First-principles data

DFT-LDA predicts that Mg4NSbBr2 [I-4m2] has an average volume per atom of 21 Å^3/atom.
DFT (PBE) predicts that Ta3W2C5 [I4/mmm] (at 4 GPa) has an average volume per atom of 11 Å^3/atom.
PET-OMat-S (machine-learned potential) gives Hf3ZrN4 [I4/mmm] (remark: without LO-TO splitting) a top zone-centre optical mode of 498 cm⁻¹.
SevenNet-l3i5 (machine-learned potential) gives Sc2GaN3 [I4/mmm] a formation energy per atom of -1.3 eV atom⁻¹.
DFT (PBEsol) predicts that Ga5Al3N8 [Cm] (-1.5% uniaxial strain along [001]) has an effective mass of electrons of 0.23 m_0.
DFT (PBE) predicts that InAlAsSb [R3m] (on the lattice of GaAlAsSb) has a lowest zone-center optical phonon frequency (negative if imaginary) of 36.66 cm⁻¹.
As measured, unstrained ZnS (4H, P63mc) has a band gap of 3.85 eV. HSE06@PBE predicts that 4H-ZnS (+3.6% biaxial strain in the (0001) plane) has a theoretical energy gap of 2.8 eV.
HSE06@PBE predicts that K2S3 [Cmc2_1] (-1.5% biaxial strain in the (001) plane) has a theoretical Eg (direct) of 2.341 eV.
AM05 gives La2FeScO6 [P4/mmm] (on the lattice of La2FeAlO6) a near-Fermi-level density of states (DOS, window half-width ≈ 0.2 eV) of 0.272 states/eV per atom, a spin polarization near the Fermi level of -75.96 % and a maximum local spin moment of 1.851 μ_B.
SevenNet-l3i5 (machine-learned potential) predicts that CuTlF4 [R-3m] (remark: without LO-TO splitting) has a top zone-centre optical mode of 376 cm⁻¹.
DFT (r2SCAN) predicts that beta-Sn3N4 has a θD^el of 335.7 K.
PBE+D3(BJ) gives orthorhombic HgO (remark: without LO-TO splitting) a top zone-centre optical mode of 558 cm⁻¹.
PET-MAD-S 1.6+D3(BJ) (machine-learned potential) gives Al4GaN5 [R3m] (remark: without LO-TO splitting) a top zone-centre optical mode of 857 cm⁻¹.
DFT (PBE) gives TiSiC2 [R3m] (+2% uniaxial strain along [0001], other dimensions held) an elastic strain energy of 5.084 meV atom⁻¹ and a uniaxial stress (tension positive) of 6.880 GPa.
HSE06@PBE gives AlBN2 [R3m] (-1% biaxial strain in the (0001) plane) a theoretical Eg (direct) of 5.417 eV.
DFT (PBE) gives In5ScN6 [Pmm2] (remark: doubtful: the gap is so narrow that the bands may be inverted) an effective mass of electrons of 0.08 m_0.
DFT (r2SCAN) gives rhombohedral double perovskite Ba2BiSbO6 a formation energy per atom of -2.2 eV atom⁻¹.
PET-MAD-S 1.6 (machine-learned potential) gives Hg6STe5 [P-4m2] an average volume per atom of 34 Å^3/atom.
DFT (PBEsol) gives LaCoMnSi2 [I-4m2] an average volume per atom of 16 Å^3/atom.
GLLB-SC gives a sheet of WMoS4 (+0.75% biaxial strain in its plane) a theoretical Eg (direct) of 2.368 eV.
hybrid DFT (HSE06) predicts that ZrPtSi [F-43m] has a theoretical Eg (direct) of 2.608 eV.
DFT (r2SCAN) predicts that Cu2TlSe2 [I4/mmm] has an average volume per atom of 21 Å^3/atom.
PBE+D3(BJ) gives a two-dimensional structure of Sb2OTe2 (+1.5% biaxial strain in its plane) a CBM depth below vacuum of 3.7 eV.
When BaTiO3 (Pm-3m) is measured, the band gap is 3.41 eV (thermal gap from high-temperature equilibrium conductivity (above 600 C), conductivity minimum vs PO2). PBE0 gives cubic BaTiO3 [Pm-3m] a theoretical energy gap of 3.9 eV.
HSEsol gives Cu2BiBr [P-6m2] a theoretical energy gap of 0.0 eV.
PBE+D3(BJ) predicts that ScBN2 [Cm] has an average volume per atom of 10 Å^3/atom.
DFT (PBE) gives a sheet of MoSeTe (-3% uniaxial strain along a shortest lattice vector) (remark: doubtful) a CBM depth below vacuum of 3.4 eV.
optB88-vdW gives TaWS2Se2 [P3m1] a near-Fermi-level density of states (DOS, window half-width ≈ 0.2 eV) of 0.438 states/eV per atom.
DFT (PBE) gives Sr2CrCoO6 [P4/mmm] (remark: doubtful: it includes the strain energy of another functional's geometry) a formation energy per atom of -2.2 eV atom⁻¹.
As measured, BaF2 (Fm-3m) has a band gap of 10.59 eV. revPBE predicts that BaF2 [P-62m] has a theoretical energy gap of 6.6 eV.
PET-OMat-S+D3(BJ) (machine-learned potential) gives Tl4Ga4SSe7 [Pm] (+2% biaxial strain in the (001) plane) an elastic strain energy of 5.134 meV atom⁻¹ and an average in-plane stress (σxx + σyy)/2 (tensile > 0) of 1.463 GPa.
PBE+D3(BJ) gives WHfS3Te [P-6m2] a near-Fermi-level density of states (DOS, window half-width ≈ 0.4 eV) of 0.305 states/eV per atom.